Calculated properties

formula & space group & system & method & remark & result \\
\hline
monoclinic ZrO$_{2}$ & P2$_{1}$/c, no. 14 & carbon-nitrogen pair ($\mathrm{C_{O}}$–$\mathrm{N_{O}}$), charge 0, spin 1/2, on the O site with 4 Zr at a mean 2.21 Å and the O site with 3 Zr at a mean 2.09 Å, about C1 symmetry, nucleus: Zr with 5 O at 2.05 to 2.20 Å, 1 N at 2.11 Å and 1 C at 2.17 Å, 2.11 Å from the atom with the most spin & DD-PBE0 on HSE06 geometries & this charge is never the stable one; the isotropic part lacks core polarization & axial ⁹¹Zr hyperfine coupling b (A∥ = a + 2b) 0.72 MHz \\
isolated Pt adatom on strained Cu(110) (in-plane ε$_{xx}$ = ε$_{yy}$ = −1.5%) & - & - & RPBE & not checked against measurements & hopping diffusion barrier in the easiest direction 0.453 eV; hopping diffusion barrier in the second easiest direction 1.739 eV; barrier for exchange with a surface atom 0.230 eV \\
a bilayer of α-In2Se3-type In2Te3 (fourfold side up) on α-In2Se3-type In2Te3 (fourfold side down) in AbBcA AbCcA stacking & - & sites lettered from the bottom, anions in capitals & DFT-LDA & not checked against measurements; a layer's own planes slip at some shifts, so it may keep its form only by symmetry & energy relative to AbBcA BcAaB stacking 177.20 meV per unit cell; interlayer spacing between the facing atomic planes 3.976 Å \\
amorphous 1:3:6 indium-gallium-zinc oxide & - & O atom (bonded to 1 Ga and 2 Zn; 2.75 Å from the defect) at an O vacancy with one H 2.5 Å away (charge -1; as H on metal; the missing O was bonded to 1 Ga and 2 Zn; the metals nearest to the vacant site are Zn at 1.3 Å, Ga at 1.7 Å, Ga at 2.8 Å, Zn at 2.9 Å and Zn at 3.4 Å) & LAK on r²SCAN geometries & such values missed their lab check; a learned potential made the glass; metals trap two of the electrons, and in HSE06 such forms are almost never as stable as charge +1 & quadrupole coupling C_Q of ¹⁷O 4.96 MHz \\
clean iridium (111) surface & - & ordered monolayer of the phosphonic acid C11H25O3P (R-PO(OH)2 → RPO3H* + ½ H2, R = undecyl) & r²SCAN+rVV10 on rev-vdW-DF2 geometries & not checked against measurements; a thicker slab probably binds a little more strongly; a small difference, which magnifies errors & reaction energy per added molecule (on going from 3.93 to 4.49 per nm², negative if favourable) -2.4 eV; reaction energy per added molecule (on going from 4.49 to 5.24 per nm², negative if favourable) -2.0 eV \\
reaction MoH2Cp2* → MoH2(Cp)* + (Cp)* on Mo(110) precovered with 11.4 NH per nm² & - & simulation cell of 1.75 nm² in the surface plane & harmonic transition-state theory on r²SCAN+rVV10//rev-vdW-DF2 & the same calculation in rev-vdW-DF2 missed its lab check on clean surfaces' barriers; may be too fast, as any rise to the separated fragments isn't counted & log10 of the reaction probability per collision from the gas (300 °C, if the layer doesn't block it) -12.6 \\
initially adsorbate-free β-Si$_{3}$N$_{4}$(0001) surface in a rearranged configuration, carrying adsorbed H at 5.3/nm² & - & lateral cell area of 1.50 nm² & r²SCAN+rVV10 & a rebuilt layer, which a real surface needn't reach; from a provisional projection & mean ICOHP of the intact back bonds to Si before the modification (surface N bonded to 1 H of the added atoms) -10.50 eV; mean ICOHP of the intact back bonds to Si after the modification (surface N bonded to 1 H of the added atoms) -8.15 eV \\
O$_{2}$ on sphalerite-type ZnS(110) with one H$_{2}$S per top Zn, a third of which are split into SH and H & - & undissociated, 0.82 molecules/nm² & r²SCAN+rVV10 & at best metastable, as a reacted form is lower in r2SCAN+rVV10 & net Bader charge on the adsorbate -0.03 e; vacuum level shift on adsorption -0.03 eV; magnitude of the adsorbate's Hirshfeld spin moment 1.97 μB \\
Ta$_{2}$N & P$\bar{3}$1m, no. 162 & iron-on-tantalum substitution, rich limits from the elemental reference phases or the onset of spontaneous vacancy formation, neglecting secondary compound phases & RPBE on r²SCAN geometries & not checked against measurements & solution energy (Ta-rich, Fe from bulk Fe) 1.85 eV; solution energy (N-rich, Fe from bulk Fe) 0.67 eV \\
excess oxygen atom in a-Zr$_{41}$Si$_{11}$N$_{48}$ & - & in one cell, at the most stable site, with nearby atoms Si 1.71, Zr 2.24, Zr 2.27, Zr 2.29 Å away, without zero-point energy & r2SCAN meta-GGA & not checked against measurements; the glass itself settled at a site, which makes this unsure; a most stable site has a host atom moved to another place, and a lower one may have been missed; a learned potential made the glass & solution energy at the most stable site (per atom, from triplet O2 gas) -5.32 eV \\
TaI$_{5}$* → TaI$_{4}$* + I* step on Si-terminated TaSi$_{2}$(10$\bar{1}$2) at a N(CH$_{3}$)$_{2}$ precoverage of 3.9 nm⁻² & - & simulation cell of 1.53 nm² in the surface plane & harmonic transition-state theory on optB88-vdW//rev-vdW-DF2 & the same calculation in rev-vdW-DF2 missed its lab check on clean surfaces' barriers; the surface itself rearranges; may be too fast, as any rise to the separated fragments isn't counted & log10 of the reaction probability per collision from the gas (300 °C, if the layer doesn't block it) -0.4 \\
tetragonal SrTiO3 & I4/mcm & Tc on Ti's site, charge +2, spin 1/2, about C1 symmetry, nucleus: Sr with 12 O at 2.65 to 2.87 Å, 3.42 Å from the atom with the most spin & r²SCAN on HSE06 geometries & some of the distortion may be the host's own; the isotropic part lacks core polarization & isotropic ⁸⁷Sr hyperfine coupling a -1.08 MHz; axial ⁸⁷Sr hyperfine coupling b (A∥ = a + 2b) -0.16 MHz \\
the reaction RuOF4* → RuOF3* + F* on Ru(0001) precovered with 4.9 C2H5 per nm² & - & 1.02 nm² cell & harmonic transition-state theory on r²SCAN+rVV10//rev-vdW-DF2 & the same calculation in rev-vdW-DF2 missed its lab check on clean surfaces' barriers; the layer has a lower arrangement that the search missed; the layer rearranges into a higher form than its reference, and a lower one may exist; the search may have missed a lower arrangement of the layer; the barrier may be far too high, as the top wasn't joined to the reactant; any barrier to entering the layer is left out; no saddle, as the path falls straight to the products; may be too fast, as any rise to the separated fragments isn't counted & log10 of the reaction probability per collision from the gas (300 °C, if the layer doesn't block it) 0.0 \\
alpha-TeO$_{2}$ & P4$_{1}$2$_{1}$2, no. 92 & bismuth-on-tellurium substitution & r2SCAN meta-GGA & - & Bader charge of the Bi atom (defect charge +1) 2.07 e; Bader charge of the Bi atom (defect charge -1) 2.02 e \\
Nb & Im-3m & cleavage through a sheet of interstitial H in the (110) plane, 3.24 H per nm² or 1 per 4 primitive cells of the plane, neutral cell, cut between atomic planes 2.34 Å apart & r2SCAN meta-GGA & not checked against measurements & relaxed work of separation (both faces together) 4.17 J/m² \\
a shorted capacitor of polar (Pca21) HfO2 (001) between Ti-ended TiN(111) electrodes & - & 8 cation planes thick, rock-salt TiN strained to fit the film, abrupt single-domain model, polarization counted from cubic fluorite, with 1/2 F added for each outermost cation at its top interface, polarized toward the top interface, at the interface that the polarization points away from & r²SCAN+rVV10 & not checked against measurements & areal density of contacts from the film's O to the electrode's Ti 22.9 per nm²; shortest length of contacts from the film's O to the electrode's Ti 2.07 Å; mean length of contacts from the film's O to the electrode's Ti 2.16 Å; areal density of contacts from the film's Hf to the electrode's Ti 26.7 per nm²; shortest length of contacts from the film's Hf to the electrode's Ti 2.91 Å; mean length of contacts from the film's Hf to the electrode's Ti 3.42 Å \\